pristine (10-10)-oriented slab of wurtzite-phase ZnO, surface Zn atom (bonded to 3 O, and to N of the adsorbate; 0.1 Å above the adsorbate-free surface's top heavy atom; one of 2 alike) beside the adsorbed product of the step Zr(NMe2)4 → Zr(NMe2)3* + NMe2*, coverage 0.75 per nm² / HSE06 ΔSCF on r²SCAN+rVV10 geometries (remark: its lab check passed, but had no case like this; its calibration, in a metal, may not carry over; the product may have lower forms) / core-level Zn 2p3/2 binding energy (from the vacuum level of the adsorbate-free surface, calibrated to one measured line) 1026.13 eV